- the gas-phase dissociative electron attachment e⁻ + TaO → Ta + O⁻: r2SCAN-D4//ωB97X-D3(BJ) (remark: not checked against measurements; includes a large, rough spin-orbit shift; an atom's spin-orbit lowering may be too small) thermochemical threshold energy at 0 K 6.66 eV
- electron-impact ion-pair formation from gas-phase ZrCl(NH₂) yielding ZrCl⁺ and NH₂⁻: CCSD(T)//ωB97X-D3(BJ) (remark: not checked against measurements; a ground state's spin is unsure) thermochemical threshold energy at 0 K 10.34 eV
- gas-phase dissociative ionization e⁻ + SiCl2(OMe2) → SiCl(OMe2)⁺ + Cl + 2 e⁻: CCSD(T)//ωB97X-D3(BJ) (remark: not checked against measurements) thermochemical threshold energy at 0 K 10.23 eV
- gas-phase BH(NH₂)⁺ production via e⁻ + BH(NH₂)₂ → BH(NH₂)⁺ + NH₂ + 2e⁻: CCSD(T)//ωB97X-D3(BJ) (remark: not checked against measurements) thermochemical threshold energy at 0 K 12.39 eV
- gas-phase electron-impact dissociative ionization e + MoHCl → MoCl⁺ + H + 2e: B2GP-PLYP-D3(BJ)//ωB97X-D3(BJ) (remark: not checked against measurements) thermochemical threshold energy at 0 K 10.43 eV
- gas-phase dissociative electron attachment e⁻ + MoCl3(NMe2) → MoCl3⁻ + NMe2: PBE0-D3(BJ)//ωB97X-D3(BJ) (remark: not checked against measurements) thermochemical threshold energy at 0 K 0.41 eV
- gas-phase dissociative electron attachment e⁻ + ZnMe(NC4H8) → Zn(NC4H8) + CH3⁻, ligand: pyrrolidino: ωB97M-V//ωB97X-D3(BJ) (remark: not checked against measurements) thermochemical threshold energy at 0 K 3.21 eV
- gas-phase electron-impact dissociative ionization e + ZrH₃Cl → ZrH₂Cl⁺ + H + 2e: ωB97M-V//ωB97X-D3(BJ) (remark: not checked against measurements) thermochemical threshold energy at 0 K 10.53 eV
- gas-phase EI fragmentation pathway WF(NH₂) + e⁻ → W(NH₂) + F⁺ + 2e⁻: ωB97M-V//ωB97X-D3(BJ) (remark: not checked against measurements; a ground state's spin is unsure) thermochemical threshold energy at 0 K 23.56 eV
- dissociative electron capture by gaseous SiF(OH)₂ to give Si(OH)₂ + F⁻: B2GP-PLYP-D3(BJ)//ωB97X-D3(BJ) (remark: not checked against measurements) thermochemical threshold energy at 0 K 1.21 eV
- gas-phase ion-pair dissociation e⁻ + LuOF → LuO⁺ + F⁻ + e⁻: B2GP-PLYP-D3(BJ)//ωB97X-D3(BJ) (remark: not checked against measurements) thermochemical threshold energy at 0 K 9.10 eV
- gas-phase dissociative electron attachment e⁻ + Ge(OH)(dmap) → Ge(OH) + dmap⁻, dmap: 1-dimethylamino-2-propoxo: B2GP-PLYP-D3(BJ)//ωB97X-D3(BJ) (remark: not checked against measurements) thermochemical threshold energy at 0 K 2.77 eV
- the gas-phase dissociative ionization e⁻ + GeH(NH2) → Ge(NH2)⁺ + H + 2 e⁻: r2SCAN-D4//ωB97X-D3(BJ) (remark: not checked against measurements) thermochemical threshold energy at 0 K 9.83 eV
- gas-phase dissociative electron attachment e⁻ + SiMe → Si⁻ + CH3: B2GP-PLYP-D3(BJ)//ωB97X-D3(BJ) (remark: not checked against measurements) thermochemical threshold energy at 0 K 1.64 eV
- gas-phase electron-impact dissociative ionization OsH + e⁻ → Os⁺ + H + 2e⁻: PBE0-D3(BJ)//ωB97X-D3(BJ) (remark: not checked against measurements) thermochemical threshold energy at 0 K 10.82 eV
- process e⁻ + RuF₂(NH₂) → RuF₂⁻ + NH₂ (DEA, gas phase): CCSD(T)//ωB97X-D3(BJ) (remark: not checked against measurements; a ground state's spin is unsure) thermochemical threshold energy at 0 K 0.05 eV
- gas-phase EI fragmentation pathway TaH₂Cl₂ + e⁻ → TaH₂Cl + Cl⁺ + 2e⁻: r2SCAN-D4//ωB97X-D3(BJ) (remark: not checked against measurements) thermochemical threshold energy at 0 K 18.11 eV
- gas-phase La(OH)₂⁺ production via e⁻ + La(OH)₃ → La(OH)₂⁺ + OH + 2e⁻: CCSD(T)//ωB97X-D3(BJ) (remark: not checked against measurements) thermochemical threshold energy at 0 K 10.18 eV
- gas-phase ion-pair dissociation e⁻ + AlH₂(CF₃) → AlH(CF₃)⁺ (rearranged) + H⁻ + e⁻: B2GP-PLYP-D3(BJ)//ωB97X-D3(BJ) (remark: not checked against measurements) thermochemical threshold energy at 0 K 9.08 eV
- gas-phase dissociative ionization e⁻ + SiH(OEt)2 → SiH(OEt)⁺ + OEt + 2 e⁻: B2GP-PLYP-D3(BJ)//ωB97X-D3(BJ) (remark: not checked against measurements; a structure keeps a stray imaginary mode) thermochemical threshold energy at 0 K 11.52 eV
- gas-phase electron-impact dissociative ionization e + WO₂H → W(O)H⁺ + O + 2e: CCSD(T)//ωB97X-D3(BJ) (remark: not checked against measurements; some of this molecule's thresholds have a large triples correction) thermochemical threshold energy at 0 K 15.19 eV
- gas-phase dissociative electron attachment e⁻ + AlMe2(OSiH3) → AlMe2⁻ + SiH3O: CCSD(T)//ωB97X-D3(BJ) (remark: not checked against measurements) thermochemical threshold energy at 0 K 5.03 eV
- gas-phase dissociative electron attachment e⁻ + ZnMe(NMe2) → ZnMe⁻ + NMe2: B2GP-PLYP-D3(BJ)//ωB97X-D3(BJ) (remark: not checked against measurements) thermochemical threshold energy at 0 K 2.21 eV
- gas-phase dissociative electron attachment e⁻ + SeH(NHMe) → Se(NHMe)⁻ + H: PBE0-D3(BJ)//ωB97X-D3(BJ) (remark: not checked against measurements) thermochemical threshold energy at 0 K 1.39 eV